Simulation summary

According to r²SCAN+D3(BJ), trigonal CuSbF6 (P-31c) has a mass per unit volume of 4.641 g cm⁻³, a mean nearest-neighbor separation of 1.960 Å, a lattice parameter along the a axis of 5.040 Å, a c-axis length of 9.737 Å and a minimum nearest-neighbour distance for Cu of 2.108 Å.
At the r2SCAN level, orthorhombic NiFeCaSi2 (F222) shows a mass per unit volume of 4.664 g cm⁻³, a mean nearest-neighbor separation of 2.406 Å, a lattice parameter along the a axis of 5.499 Å, a b-axis lattice constant of 9.910 Å and a c-axis length of 16.52 Å.
At the r2SCAN level, rhombohedral MoCuF6 (R-3) shows a mass per unit volume of 4.481 g cm⁻³, a mean nearest-neighbor separation of 1.951 Å, a lattice parameter along the a axis of 4.979 Å, a c-axis length of 14.16 Å and an avg. NN distance at the Mo site (6 neighbors) of 1.935 Å.
At the r2SCAN level, hexagonal Ni3PtSi2 (P-6m2) shows a mass per unit volume of 9.947 g cm⁻³, a mean nearest-neighbor separation of 2.352 Å, a lattice parameter along the a axis of 3.999 Å, a c-axis length of 5.152 Å and an avg. NN distance at the Pt site (11 neighbors) of 2.559 Å.
At the r2SCAN level, tetragonal ordered MgZnHf0.5Ti0.5Ir (P-4m2) shows a mass per unit volume of 10.38 g cm⁻³, a mean nearest-neighbor separation of 2.710 Å, a lattice parameter along the a axis of 4.465 Å, a c-axis length of 6.344 Å and an avg. NN distance at the Hf site (8 neighbors) of 2.788 Å.
According to r2SCAN, orthorhombic AlSc2Sb (Cmcm) has a mass per unit volume of 4.191 g cm⁻³, a mean nearest-neighbor separation of 2.816 Å, a lattice parameter along the a axis of 4.195 Å, a b-axis lattice constant of 22.11 Å, a c-axis length of 4.077 Å and an avg. NN distance at the Al site (9 neighbors) of 2.916 Å.
According to r2SCAN, orthorhombic Sc3LaAs4 (Cmmm) has a mass per unit volume of 5.197 g cm⁻³, a mean nearest-neighbor separation of 2.785 Å, a lattice parameter along the a axis of 8.032 Å, a b-axis lattice constant of 11.35 Å, a c-axis length of 4.019 Å and an avg. NN distance at the Sc site (6 neighbors) of 2.805 Å.
At the PBEsol level, orthorhombic AlIn2As3 (Cmcm) shows a mass per unit volume of 6.278 g cm⁻³, a mean nearest-neighbor separation of 2.677 Å, a lattice parameter along the a axis of 5.515 Å, a b-axis lattice constant of 16.68 Å, a c-axis length of 5.537 Å and a mean radius of the first coordination shell around the arsenic site of 2.870 Å.
According to r2SCAN, orthorhombic Cu14MoV (Imm2) has a mass per unit volume of 8.935 g cm⁻³, a mean nearest-neighbor separation of 2.546 Å, a lattice parameter along the a axis of 5.135 Å, a b-axis lattice constant of 8.401 Å, a c-axis length of 8.931 Å and an avg. NN distance at the Cu site (12 neighbors) of 2.572 Å.
At the HSE06 level, trigonal TlAg2RbSe2 (P-3m1) (P-3m1 configuration, 62% heteroatomic pairs) shows a mass per unit volume of 6.409 g cm⁻³, a mean nearest-neighbor separation of 2.916 Å, a lattice parameter along the a axis of 9.100 Å and a c-axis length of 9.588 Å.
According to r2SCAN, Hf8Pt (I4/mmm) has a mass per unit volume of 14.30 g cm⁻³, a mean nearest-neighbor separation of 2.953 Å, a lattice parameter along the a axis of 10.69 Å, a c-axis length of 3.300 Å and an avg. NN distance at the Hf site (14 neighbors) of 3.217 Å.
According to PBEsol, tetragonal ordered LiSn0.5Ge0.5Se2 (I-42m) has a mass per unit volume of 4.775 g cm⁻³, a mean nearest-neighbor separation of 2.513 Å, a lattice parameter along the a axis of 6.860 Å, a c-axis length of 7.700 Å and an avg. NN distance at the Sn site (8 neighbors) of 3.187 Å.